{"formula": "HfFeIr2Co2Al2", "sg": "P-4m2", "xc": "MACE-MPA-0 (machine-learned potential)", "bulk modulus [GPa]": 209}
{"formula": "orthorhombic MgTiCdGa", "sg": "Pmmm", "case": "biaxially strained by -1% in the (010) plane", "xc": "r2SCAN", "reflectance at 589 nm [%]": 48.31, "refractive index at 589 nm": 3.302, "extinction coefficient at 589 nm": 2.654, "refractive index at 193 nm": 0.759, "extinction coefficient at 193 nm": 2.570}
{"formula": "BiSb3Te6", "sg": "C2", "xc": "EV93", "remark": "doubtful: a label or description may not fit the structure that was computed", "density of states within about 0.4 eV of the Fermi level [states/eV per atom]": 0.586}
{"formula": "orthorhombic SnPb₂STe₂", "sg": "Imm2", "xc": "HSE12", "calculated band gap [eV]": 0.67}